Calculated properties

Compound, System, Method, Remark, Result
bilayer of boron phosphide on MoSSe (Se-Mo-S from the bottom) midway between AbA Ba and AbA Cb stacking, "stacking sequence read from the bottom up, capital letters denote anions, lattice-matched by strain", optB86b-vdW, not checked against measurements, electrostatic potential step (vacuum above minus below) -542.2 mV
an antiparallel bilayer of CdI2-type ZnBr2 on SnSe2 in AbC AcB stacking, "sites lettered from the bottom, anions in capitals, strained to a common lattice", optB86b-vdW, not checked against measurements, electrostatic potential step (vacuum above minus below) 126.9 mV; interlayer shear mode of rigid layers 14.3 cm-1; interlayer breathing mode of rigid layers 27.7 cm-1